DFT results

Formula & Space group & Method & Result \\
\hline
LaPt2GeSb & P4/nmm & PBEsol+SOC & mean density of states in a window of roughly ±0.2 eV centred on E$_F$ 0.382 states/eV per atom \\
Fe$_7$InN$_2$ & Fm$\bar{3}$m, no. 225 & DFT (r2SCAN) & mean density of states in a window of roughly ±0.2 eV centred on E$_F$ 0.675 states/eV per atom; spin polarisation near the Fermi level -75.14 %; maximum local spin moment 3.129 μB \\